First-principles data

rhombohedral GeTe, Br_{Te} center, using elemental reference phases for the atomic chemical potentials by rev-vdW-DF2 with HSE06 band edges (remark: not checked against measurements) → formation energy with Fermi level in mid gap 0.09 eV, most stable charge with Fermi level in mid gap 1 e
WO3 [#14], Sb_{W} center, using elemental reference phases for the atomic chemical potentials by rev-vdW-DF2 with HSE06 band edges (remark: not checked against measurements) → formation energy with Fermi level in mid gap 5.27 eV, most stable charge with Fermi level in mid gap -1 e
zinc-blende Ge0.5Si0.5, Ru_{i} center, using elemental reference phases for the atomic chemical potentials by HSE06 (remark: a lower state may be missing; a hybrid suits this metal reservoir poorly; not checked against measurements) → formation energy with Fermi level in mid gap 1.69 eV, most stable charge with Fermi level in mid gap 0.00 e, formation energy with Fermi level at valence band top (charge +1) 1.67 eV, formation energy with Fermi level at valence band top (charge 0) 1.69 eV
zinc-blende InAs, Zn_{i} center, using elemental reference phases for the atomic chemical potentials by rev-vdW-DF2 with HSE06 band edges (remark: a lower state may be missing; not checked against measurements) → formation energy with Fermi level in mid gap 0.70 eV, most stable charge with Fermi level in mid gap 2 e
tetragonal BaTiO3 [#99], La_{Ba} center, using elemental reference phases for the atomic chemical potentials by HSE06 (remark: the perfect host is probably unstable at 0 K; a hybrid suits this metal reservoir poorly; not checked against measurements) → formation energy with Fermi level in mid gap -2.64 eV, most stable charge with Fermi level in mid gap 1 e, formation energy with Fermi level at valence band top (charge +1) -4.33 eV
monoclinic Ga2O3, Gd_{Ga} center, Wyckoff position 4i, 6-fold coordinated by O at 2.00 Å on average, Δμi = 0 for all elements (elemental references) by r2SCAN with HSE06 band edges (remark: the guest's 4f shell is frozen; not checked against measurements) → formation energy with Fermi level in mid gap -2.93 eV, most stable charge with Fermi level in mid gap 0.00 e
C-type Dy₂O₃, Sn dopant on a Dy site, Wyckoff 8a site with 6 O neighbours, mean distance 2.28 Å, chemical potentials set to the elemental phases by r2SCAN with HSE06 band edges (remark: the guest's 4f shell is frozen; not checked against measurements) → formation energy with Fermi level in mid gap 4.88 eV, most stable charge with Fermi level in mid gap 1 e
B4C [#8], Cl_{C} center, site 2a, first shell 4 × B at 1.56 Å on average, μi = μi(elemental) by r2SCAN with HSE06 band edges (remark: not converged with the cell's size; not checked against measurements) → formation energy with Fermi level in mid gap 6.66 eV, most stable charge with Fermi level in mid gap 1 e
α-AlF3 [#167], C_{Al} center, using elemental reference phases for the atomic chemical potentials by HSE06 (remark: not checked against measurements) → formation energy with Fermi level in mid gap 13.24 eV, most stable charge with Fermi level in mid gap 1 e, formation energy with Fermi level at valence band top (charge +1) 7.97 eV, formation energy with Fermi level at valence band top (charge 0) 14.27 eV, formation energy with Fermi level at valence band top (charge -1) 20.67 eV, formation energy with Fermi level at valence band top (charge -2) 28.81 eV
wurtzite AlN [#186], Mo_{Al} center, using elemental reference phases for the atomic chemical potentials by r2SCAN with HSE06 band edges (remark: not checked against measurements) → formation energy with Fermi level in mid gap 4.63 eV, most stable charge with Fermi level in mid gap 1 e
In4AsP3 [P-43m], interstitial Cl, an ordered alloy, with the pure elements as reservoirs by rev-vdW-DF2 with HSE06 band edges (remark: a lower state may be missing; not checked against measurements) → formation energy with Fermi level in mid gap 0.77 eV, most stable charge with Fermi level in mid gap 1 e
cubic SrTiO3 [#221], Ga_{Ti} center, using elemental reference phases for the atomic chemical potentials by rev-vdW-DF2 with HSE06 band edges (remark: not checked against measurements) → formation energy with Fermi level in mid gap 4.86 eV, most stable charge with Fermi level in mid gap -1 e
rutile TiO2, Mg_{i} center, using elemental reference phases for the atomic chemical potentials by rev-vdW-DF2 with HSE06 band edges (remark: a lower state may be missing; not checked against measurements) → formation energy with Fermi level in mid gap -3.34 eV, most stable charge with Fermi level in mid gap 2 e
1T-HfS2 [#164], Cu_{i} center, using elemental reference phases for the atomic chemical potentials by HSE06 (remark: a lower state may be missing; not checked against measurements) → formation energy with Fermi level in mid gap -0.35 eV, most stable charge with Fermi level in mid gap 1 e, formation energy with Fermi level at valence band top (charge +1) -1.27 eV
InSb-I, La_{In} center, using elemental reference phases for the atomic chemical potentials by HSE06 (remark: an unsure finite-size correction; a hybrid suits this metal reservoir poorly; not checked against measurements) → formation energy with Fermi level in mid gap -0.41 eV, most stable charge with Fermi level in mid gap 0.00 e, formation energy with Fermi level at valence band top (charge 0) -0.41 eV
ZB GaAs, Sc_{Ga} center, using elemental reference phases for the atomic chemical potentials by rev-vdW-DF2 with HSE06 band edges (remark: not checked against measurements) → formation energy with Fermi level in mid gap -0.39 eV, most stable charge with Fermi level in mid gap 0.00 e
ZnTe [#216], Mg_{Zn} center, using elemental reference phases for the atomic chemical potentials by HSE06 (remark: not checked against measurements) → formation energy with Fermi level in mid gap -0.63 eV, most stable charge with Fermi level in mid gap 0.00 e, formation energy with Fermi level at valence band top (charge 0) -0.63 eV
HfZrO4 [P21], Ge on Zr's site, an ordered alloy, with the pure elements as reservoirs by HSE06 (remark: a hybrid suits this metal reservoir poorly; not checked against measurements) → formation energy with Fermi level in mid gap 6.90 eV, most stable charge with Fermi level in mid gap 0.00 e, formation energy with Fermi level at valence band top (charge +2) 4.89 eV, formation energy with Fermi level at valence band top (charge 0) 6.90 eV, formation energy with Fermi level at valence band top (charge -2) 14.69 eV
CuAu-I Ga0.5Al0.5As, F_{As} center, atomically ordered alloy, each species in equilibrium with its pure elemental phase by r2SCAN with HSE06 band edges (remark: not checked against measurements) → formation energy with Fermi level in mid gap -1.47 eV, most stable charge with Fermi level in mid gap 0.00 e
rhombohedral YOF [#166], Ru_{i} center, using elemental reference phases for the atomic chemical potentials by r2SCAN with HSE06 band edges (remark: a lower state may be missing; not checked against measurements) → formation energy with Fermi level in mid gap 4.87 eV, most stable charge with Fermi level in mid gap 2 e
rutile GeO2 [P42/mnm], Sb on Ge's site, with the pure elements as reservoirs by rev-vdW-DF2 with HSE06 band edges (remark: not checked against measurements) → formation energy with Fermi level in mid gap 1.17 eV, most stable charge with Fermi level in mid gap 1 e
ZnInGaO4 [#160], Zr_{Zn} center, using elemental reference phases for the atomic chemical potentials by HSE06 (remark: a hybrid suits this metal reservoir poorly; not checked against measurements) → formation energy with Fermi level in mid gap -6.52 eV, most stable charge with Fermi level in mid gap 2 e, formation energy with Fermi level at valence band top (charge +2) -9.56 eV
cubic Y2O3, Sn_{Y} center, site 8a, first shell 6 × O at 2.28 Å on average, μi = μi(elemental) by r2SCAN with HSE06 band edges (remark: not checked against measurements) → formation energy with Fermi level in mid gap 5.34 eV, most stable charge with Fermi level in mid gap 1 e
YAG (Y3Al5O12) [Ia-3d], Mg on Y's site, with the pure elements as reservoirs by r2SCAN with HSE06 band edges (remark: not checked against measurements) → formation energy with Fermi level in mid gap 4.10 eV, most stable charge with Fermi level in mid gap -1 e